Hf4CN in Cmmm by OFR2 (remark: doubtful: it includes the strain energy of another functional's geometry) => ΔH_f -1.08 eV atom⁻¹
Be2CdZn2Se5 in R3m, #160, neutral selenium interstitial, 40-atom supercell, elemental reference states by DFT-PBEsol => energy of formation 1.78 eV
W2Mo2GeSi7 in P4mm, #99, neutral molybdenum vacancy (next to 10 Si), supercell of 48 atoms by DFT (r2SCAN) => mean density of states in a window of roughly ±0.4 eV centred on E_F 0.142 states/eV per atom
AuRhO2 in P63/mmc, #194, neutral oxygen interstitial, supercell of 32 atoms by DFT (r2SCAN) => calculated HOMO-LUMO energy gap ΔE_HL 0.000 eV